{"formula": "dissociation step SiH3N(CH3)2(a) → N(CH3)2(a) + SiH3(a) on the Si-terminated (10-11) slab of hexagonal MoSi2", "xc": "r²SCAN+rVV10//rev-vdW-DF2", "remark": "the same calculation in rev-vdW-DF2 missed its lab check", "activation energy from the adsorbed reactant [eV]": 0.39, "E_a,app (from the gas-phase reactant) [eV]": -0.35}
{"formula": "180° domain wall parallel to (31-40) in BN (wurtzite, P6_3mc)", "case": "IDB*, kink density 1 per 3.5 cells, wall displacement via kink migration, ε_xx = ε_yy = -4% with z along the polar axis", "xc": "DFT (PBEsol)", "remark": "not checked against measurements", "domain wall formation energy (DWE) [mJ/m²]": 1084.9, "polarization change across the domain wall [μC/cm2]": 458.7}
{"formula": "(Hf_MoV_Se) pair in suspended monolayer 2H-MoSe2", "xc": "hybrid DFT (HSE06)", "remark": "the spin is unsure; such sites, shapes and spins missed their lab check", "total spin moment, charge state 0 [μ_B]": 2}
{"formula": "amorphous SiOCN with 11% H (modelled as Si40O40N18C10H14)", "case": "reaction Si-C + NH3 → Si-NH2 + H-C of one molecule with one Si-C bond, at one 1.84 Å bond picked as typical, with the attacked Si bonded to 1 O and 3 C, and the leaving C to 2 H and 2 Si at angles of 105°, 109° and 114° to the bond", "xc": "transition-state theory on r²SCAN+rVV10", "remark": "not checked against measurements; the glass is a bond-switching model; other bonds change too; no tunnelling or back reaction", "reaction rate per bond at 400 °C in equilibrium with a gas reservoir at 1 bar (log10 of the value in s⁻¹)": -13.7, "reaction rate per bond at 900 °C in equilibrium with a gas reservoir at 1 bar (log10 of the value in s⁻¹)": -5.5}
{"formula": "Ru (0001), bare", "case": "TiCl4 adsorbed on a full inhibitor layer of butanethiol (bound by BuSH → C4H9S* + ½ H2; 5.7 per nm²), less one molecule per cell,, simulation cell cross-section 1.57 nm²", "xc": "transition-state theory on optB88-vdW//r²SCAN+rVV10", "remark": "not checked against measurements; each molecule is taken to wait as the bound ion; it binds more strongly between the inhibitors; the adsorbed precursor is ionized, so this holds only at about one per cell; with estimated vibrations", "E_a(molecular desorption, 250 °C) in the Arrhenius rate law [eV]": 0.96, "lg(k_des/s⁻¹), molecular desorption, T = 150 °C": 4.8, "lg(k_des/s⁻¹), molecular desorption, T = 250 °C": 7.0, "lg(k_des/s⁻¹), molecular desorption, T = 350 °C": 8.4}
{"formula": "In-Ga-Zn oxide (amorphous, 1:3:6 metal atomic ratio)", "case": "O atom (neighbours Ga at 1.84 Å (which has 4 O), Zn at 1.89 Å (3 O), In at 2.06 Å (5 O); 2.56 Å from the defect) at an O vacancy (charge +2; the missing O was bonded to 1 In and 3 Zn; nearest metals Zn at 2.2 Å, In at 2.4 Å, Zn at 2.8 Å, Ga at 3.0 Å and Zn at 3.0 Å)", "xc": "HSE06 on r²SCAN geometries", "remark": "such values missed their lab check; a learned potential made the glass", "¹⁷O NMR quadrupolar coupling parameter C_Q [MHz]": 6.48, "EFG asymmetry parameter η": 0.12}
{"formula": "C-substituted ZrO2 (monoclinic, P21/c) with a C cation fraction of 6.25%", "case": "fully relaxed, single Zr30C2O64 SQS", "xc": "DFT (PBEsol)", "remark": "not checked against measurements", "mean high-frequency relative permittivity": 5.10}
{"formula": "elementary step TiCl4* → TiCl3* + Cl* on the Si termination of C54-TiSi2(111) at 8.8 nm⁻² Si precoverage", "case": "cell cross-section 1.36 nm^2", "xc": "harmonic transition-state theory on rev-vdW-DF2", "remark": "this method missed its lab check on clean surfaces' barriers; may be too fast, as any rise to the separated fragments isn't counted", "log10 of the forward rate constant in s⁻¹ at 200 °C": 8.8, "log10 of the forward rate constant in s⁻¹ at 300 °C": 9.4, "log10 of the forward rate constant in s⁻¹ at 400 °C": 9.8, "log10 of the reactive uptake coefficient per gas-surface collision at T = 300 °C": -2.2}
{"formula": "H abstraction from NH3* forming NH2* and H* on Rh(111) functionalized with 1.9 acac per nm²", "case": "1.57 nm² cell, acac: acetylacetonate", "xc": "rev-vdW-DF2", "remark": "this method missed its lab check on clean surfaces' barriers; any barrier to entering the layer is left out", "E_a,app (from the gas-phase reactant) [eV]": 0.22}
{"formula": "zinc-blende GaAs", "sg": "F-43m", "case": "vacancy of As, charge +2, spin 1/2, about C3v symmetry, nucleus: Ga with 4 As at 2.45 to 2.48 Å, 3.82 Å from the atom with the most spin, mean of 3 alike", "xc": "hybrid DFT (HSE06)", "remark": "this charge is never the stable one; the isotropic part lacks core polarization", "⁶⁹Ga A-tensor eigenvalue of least magnitude [MHz]": 17.0, "⁶⁹Ga principal hyperfine coupling constant (second largest in magnitude) [MHz]": 17.4, "⁶⁹Ga A-tensor eigenvalue of largest magnitude [MHz]": 22.1}
{"formula": "3C-SiC", "sg": "F-43m", "case": "Co on Si's site, in its lowest form at each charge", "xc": "hybrid DFT (HSE06)", "remark": "not checked against measurements", "(+1/0) charge transition level above the VBM at -1.5% hydrostatic volume change [eV]": 1.023, "(+1/0) charge transition level above the VBM at +1.5% hydrostatic volume change [eV]": 0.940, "defect level (+1/0) above E_v with -2% biaxial strain in the (001) plane, in the energetically preferred orientation [eV]": 0.775, "defect level (+1/0) above E_v with +2% biaxial strain in the (001) plane, in the energetically preferred orientation [eV]": 0.666, "ε(+1/0) − E_VBM for the lowest-energy orientation under [110] uniaxial stress at -1% strain [eV]": 0.883}
{"formula": "elementary step CH2* → CH* + H* on the N-terminated (10-11) surface of ε-phase TaN", "xc": "optB88-vdW//rev-vdW-DF2", "remark": "not checked against measurements", "energy change of the surface reaction, each species adsorbed on its own [eV]": -0.77}